With PBEsol ΔSCF on r2SCAN+rVV10 geometries, we obtain for a surface Hf atom (bonded to 4 O and 2 F, and to O of the adsorbate; 1.1 Å below the adsorbate-free surface's top heavy atom) beside adsorbed atomic O on monoclinic HfO2 with a fluorinated (001) face carrying bridging fluorine at an areal density of 7.6 nm⁻² (at a coverage of 0.95/nm²) (remark: its lab check passed, but had no case like this; one of several forms of this termination; the surface is metastable, as it has a lower form; less sure for a transition metal in a compound) an E_B(Hf 4f7/2) − E_B(substrate Hf 4f7/2) of 0.47 eV.